Computed values

When ZrPd2 in I4/mmm (r2SCAN structure) is calculated with r2SCAN (remark: the lattice has imaginary phonons at 295 K in one or more functionals), the a-axis ρ₀λ figure of merit in the constant-mean-free-path approximation is 10.4 ×10⁻¹⁶ Ω m², the ρλ along the c axis at constant λ is 22.2 ×10⁻¹⁶ Ω m² and the constant-mean-free-path ρλ (harmonic mean over the three principal axes) is 12.7 ×10⁻¹⁶ Ω m².

When CaGa2Al2 in I4/mmm (r2SCAN structure) is calculated with r2SCAN, the a-axis ρ₀λ figure of merit in the constant-mean-free-path approximation is 15.3 ×10⁻¹⁶ Ω m², the ρλ along the c axis at constant λ is 31.9 ×10⁻¹⁶ Ω m² and the constant-mean-free-path ρλ (harmonic mean over the three principal axes) is 18.5 ×10⁻¹⁶ Ω m².

We ran RPBE on Li2 Pt1 in P6/mmm, No. 191 (remark: not checked against measurements; the phonons aren't converged; the lattice has imaginary phonons at 295 K in one or more functionals) and found that its a-axis ρ₀λ figure of merit in the constant-mean-free-path approximation is 26.7 ×10⁻¹⁶ Ω m², its ρλ along the c axis at constant λ is 7.02 ×10⁻¹⁶ Ω m² and its direction-averaged ρ₀λ product (constant mean free path approximation) is 13.8 ×10⁻¹⁶ Ω m².

We ran r2SCAN + spin-orbit coupling on hexagonal PtPb (r2SCAN lattice parameters and atomic positions) and found that its a-axis ρ₀λ figure of merit in the constant-mean-free-path approximation is 8.94 ×10⁻¹⁶ Ω m², its ρλ along the c axis at constant λ is 17.8 ×10⁻¹⁶ Ω m² and its constant-mean-free-path ρλ (harmonic mean over the three principal axes) is 10.7 ×10⁻¹⁶ Ω m².

When B2 Ni1 Ta1 in Pnma, No. 62 (r2SCAN-optimized geometry with lattice parameters b < a < c) is calculated with r2SCAN + spin-orbit coupling, the a-axis ρ₀λ figure of merit in the constant-mean-free-path approximation is 15.1 ×10⁻¹⁶ Ω m², the b-axis ρ₀λ figure of merit in the constant-mean-free-path approximation is 23.1 ×10⁻¹⁶ Ω m², the ρλ along the c axis at constant λ is 52.2 ×10⁻¹⁶ Ω m² and the constant-mean-free-path ρλ (harmonic mean over the three principal axes) is 23.3 ×10⁻¹⁶ Ω m².

We ran HSE06 on TiP-type HfAs in P63/mmc (r2SCAN structure) and found that its a-axis ρ₀λ figure of merit in the constant-mean-free-path approximation is 24.9 ×10⁻¹⁶ Ω m², its ρλ along the c axis at constant λ is 40.5 ×10⁻¹⁶ Ω m² and its constant-mean-free-path ρλ (harmonic mean over the three principal axes) is 28.5 ×10⁻¹⁶ Ω m².

When Ag1 Sr1 in Pnma, No. 62 (relaxed using the r2SCAN functional, b the shortest axis and a the longest) is calculated with HSE06, the a-axis ρ₀λ figure of merit in the constant-mean-free-path approximation is 20.3 ×10⁻¹⁶ Ω m², the b-axis ρ₀λ figure of merit in the constant-mean-free-path approximation is 16.8 ×10⁻¹⁶ Ω m², the ρλ along the c axis at constant λ is 30.5 ×10⁻¹⁶ Ω m² and the constant-mean-free-path ρλ (harmonic mean over the three principal axes) is 21.2 ×10⁻¹⁶ Ω m².

When Bi5 La3 Mg1 in P63/mcm, No. 193 (r2SCAN lattice parameters and atomic positions) is calculated with HSE06 (remark: without dispersion, so weakly bound layers or chains may lie too far apart), the a-axis ρ₀λ figure of merit in the constant-mean-free-path approximation is 37.3 ×10⁻¹⁶ Ω m², the ρλ along the c axis at constant λ is 22.8 ×10⁻¹⁶ Ω m² and the constant-mean-free-path ρλ (harmonic mean over the three principal axes) is 30.7 ×10⁻¹⁶ Ω m².

When Al2 Y1 in Fd-3m, No. 227 is calculated with RPBE (remark: not checked against measurements), the ρ₀ × λ, isotropic constant electron mean free path is 17.3 ×10⁻¹⁶ Ω m².

We ran PBEsol on Sc1 Zn2 in P63/mmc, No. 194 (r2SCAN lattice parameters and atomic positions) and found that its a-axis ρ₀λ figure of merit in the constant-mean-free-path approximation is 11.6 ×10⁻¹⁶ Ω m², its ρλ along the c axis at constant λ is 15.3 ×10⁻¹⁶ Ω m² and its constant-mean-free-path ρλ (harmonic mean over the three principal axes) is 12.7 ×10⁻¹⁶ Ω m².

We ran TASK on B2 Lu1 Ru3 in P6/mmm, No. 191 (remark: not checked against measurements; the lattice has imaginary phonons at 295 K in one or more functionals) and found that its a-axis ρ₀λ figure of merit in the constant-mean-free-path approximation is 13.3 ×10⁻¹⁶ Ω m², its ρλ along the c axis at constant λ is 8.18 ×10⁻¹⁶ Ω m² and its direction-averaged ρ₀λ product (constant mean free path approximation) is 11.0 ×10⁻¹⁶ Ω m².

We ran PBEsol on Au1 Ga1 Zr1 in P-6m2, No. 187 (r2SCAN lattice parameters and atomic positions) and found that its a-axis ρ₀λ figure of merit in the constant-mean-free-path approximation is 36.6 ×10⁻¹⁶ Ω m², its ρλ along the c axis at constant λ is 32.1 ×10⁻¹⁶ Ω m² and its constant-mean-free-path ρλ (harmonic mean over the three principal axes) is 35.0 ×10⁻¹⁶ Ω m².

When marcasite-type CoSb2 (r2SCAN cell and atomic positions, with b > a > c) is calculated with r2SCAN, the a-axis ρ₀λ figure of merit in the constant-mean-free-path approximation is 49.4 ×10⁻¹⁶ Ω m², the b-axis ρ₀λ figure of merit in the constant-mean-free-path approximation is 54.4 ×10⁻¹⁶ Ω m², the ρλ along the c axis at constant λ is 13.4 ×10⁻¹⁶ Ω m² and the constant-mean-free-path ρλ (harmonic mean over the three principal axes) is 26.4 ×10⁻¹⁶ Ω m².

When PdCd in P4/mmm is calculated with HSE06 (remark: not checked against measurements), the a-axis ρ₀λ figure of merit in the constant-mean-free-path approximation is 14.7 ×10⁻¹⁶ Ω m², the ρλ along the c axis at constant λ is 8.56 ×10⁻¹⁶ Ω m² and the direction-averaged ρ₀λ product (constant mean free path approximation) is 11.9 ×10⁻¹⁶ Ω m².

We ran LAK on SrZn2 in Imma (r2SCAN structure, axes a < c < b) and found that its a-axis ρ₀λ figure of merit in the constant-mean-free-path approximation is 20.1 ×10⁻¹⁶ Ω m², its b-axis ρ₀λ figure of merit in the constant-mean-free-path approximation is 19.2 ×10⁻¹⁶ Ω m², its ρλ along the c axis at constant λ is 19.5 ×10⁻¹⁶ Ω m² and its constant-mean-free-path ρλ (harmonic mean over the three principal axes) is 19.6 ×10⁻¹⁶ Ω m².

When Ga2 Li1 Pd1 in Fm-3m, No. 225 (r2SCAN lattice parameters and atomic positions) is calculated with LAK, the ρ₀ × λ, isotropic constant electron mean free path is 11.3 ×10⁻¹⁶ Ω m².